Computed values

We ran r2SCAN+D3(BJ) on trigonal SiSe2 (space group P-3m1) and found that its unit-cell edge length a is 3.478 Å, its density ρ is 4.791 g/cm^3 and its mean nearest-neighbor separation is 2.460 Å. When SiSe2 (phase not stated) is measured, the density is 3.665 g/cm³.
When triclinic C3H5NTe2 (space group P-1) (at 1 GPa) is calculated with HSE06+D3, the unit-cell edge length a is 5.638 Å, the lattice constant b is 7.028 Å, the c lattice constant is 8.263 Å, the density ρ is 3.335 g/cm^3, the mean nearest-neighbor separation is 1.276 Å and the d_min(C–first shell) is 1.087 Å.